Calculated properties

rev-vdW-DF2//r²SCAN+rVV10 run on α-Al₂O₃ (0001), clean surface, ligand transfer O* + Hacac → O-H* + acac*, which hands acac to a top Al atom (originally bonded to 3 O), in-plane supercell area: 1.37 nm2 (remark: not checked against measurements) finished: pre-reaction adsorption energy, negative for a bound state = -1.85 eV, reaction energy referenced to the separated reactants = -2.83 eV
r²SCAN+rVV10 on rescaled rev-vdW-DF2 geometries run on In in place of one Rh atom 2.2 Å below the stepped Rh(211) surface (remark: the same calculation in rev-vdW-DF2 missed its lab check on pure metals; the slab may have a lower magnetic state) finished: reaction energy of In-for-Rh substitution by InH₃ gas, with 3/2 H₂(g) and solid Rh as by-products = -2.71 eV, energy of segregation from the corresponding site 4.5 Å deep to this site (negative if favorable) = -0.43 eV
rev-vdW-DF2//r²SCAN+rVV10 run on (101) surface of α-cristobalite SiO₂ with 4.9 Si–H bonds per nm², butanethiol adsorbed, 1.63 nm² periodic slab model (remark: not checked against measurements) finished: ΔE_ads for the molecularly adsorbed state (negative = stable) = -0.37 eV
r²SCAN+rVV10 run on 2H-tungsten(IV) sulfide, Si substitutional on S (SiS) finished: Bader charge of the Si atom in charge state -1 = 0.16 e, Bader charge of the Si atom in charge state -2 = 0.04 e
PBEsol on rescaled r²SCAN geometries run on copper [Fm3̄m], Al_Cu-O_i pair, 108-atom host supercell (remark: not checked against measurements; only an order of magnitude, with no vibrational entropy) finished: equilibrium log₁₀[c_pair/(c1 c2)] in dilute solution at 100 °C (c1 and c2 for unpaired atoms, all concentrations per host atom) = 9.5, equilibrium log₁₀[c_pair/(c1 c2)] in dilute solution at 400 °C (c1 and c2 for unpaired atoms, all concentrations per host atom) = 5.6
RPBE on rescaled rev-vdW-DF2 geometries run on subsurface P_i in RuAl(100) (Al termination), energetically most favourable site 2.15–4.3 Å into the slab, at 1.4 P atoms per square nanometre (remark: the same calculation in rev-vdW-DF2 missed its lab check on pure metals; metastable, as a structure with a displaced host atom lies over 1 eV lower) finished: formation energy of absorbed P from gas-phase PH₃ with 3/2 H₂(g) as by-product (negative means exothermic) = 2.89 eV, relative energy (on-surface phosphorus taken as zero) = 3.94 eV
r2SCAN run on aluminium nitride [P6₃mc], WZ, (101̄0)[1̄21̄0] shear loading, other σij = 0 (remark: on a k-mesh that may miss the band edges) finished: calculated Eg at 0% strain in shear = 4.93 eV, calculated Eg at 1.4% strain in shear = 4.93 eV, calculated Eg at 3.5% strain in shear = 4.92 eV, calculated Eg at 7% strain in shear = 4.88 eV, calculated Eg at 10.5% strain in shear = 4.72 eV, calculated Eg at 14% strain in shear = 4.56 eV
transition-state theory with Eckart tunneling on PBE0-D3(BJ)//ωB97X-D3(BJ) run on the gas-phase oxidative addition Ir(hfac)(CO) + NH3 → IrH(hfac)(NH2)(CO), hfac: hexafluoroacetylacetonate (remark: the same calculation in ωB97M-V missed its lab check on rates; in ωB97M-V at 300 °C it's limited by collisions, so only an upper bound; overstated, as the saddle lies below the reactants; may be far slower at low pressure; the pair may be trapped as a complex) finished: common logarithm of the high-pressure limiting rate coefficient in cm³ molecule⁻¹ s⁻¹ at 100 °C = -9.3, common logarithm of the high-pressure limiting rate coefficient in cm³ molecule⁻¹ s⁻¹ at 200 °C = -9.2, common logarithm of the high-pressure limiting rate coefficient in cm³ molecule⁻¹ s⁻¹ at 300 °C = -9.2, common logarithm of the high-pressure limiting rate coefficient in cm³ molecule⁻¹ s⁻¹ at 400 °C = -9.2
r²SCAN-D4//ωB97X-D3(BJ) run on reactant complex (RC) for the ligand-exchange reaction BBr₃ + AlCl₃ → BBr₂Cl + AlBrCl₂ in the gas phase, singlet spin state (remark: not checked against measurements) finished: H − H(separated reactants) at 298 K = -30.0 kJ/mol
r²SCAN + transition-state theory run on oxygen vacancy in amorphous indium–gallium–zinc oxide (In:Ga:Zn atomic ratio 10:1:1), simulation cell of 177 atoms, sample ID 5 (remark: a learned potential made the glass; not checked against measurements) finished: log₁₀(D / cm² s⁻¹) in charge state +2 at 100 °C = -19.6, log₁₀(D / cm² s⁻¹) in charge state +2 at 200 °C = -16.1, log₁₀(D / cm² s⁻¹) in charge state +2 at 300 °C = -13.8, log₁₀(D / cm² s⁻¹) in charge state +2 at 400 °C = -12.2
ωB97M-V//ωB97X-D3(BJ) run on gas-phase dissociative ionization e⁻ + MgH(tBu) → Mg(tBu) + H⁺ + 2 e⁻ (remark: not checked against measurements) finished: Eth (thermochemical, 0 K) = 16.37 eV
rev-vdW-DF2 run on monolayer SnS₂ on monolayer ZrS₂ in antiparallel AbC BaC stacking, anion positions in capital letters, lowest plane first, strained to remove the lattice mismatch (remark: not checked against measurements) finished: valence band edge Ev relative to the vacuum above the top surface = -6.660 eV, E_CBM − E_vac (top side) = -5.614 eV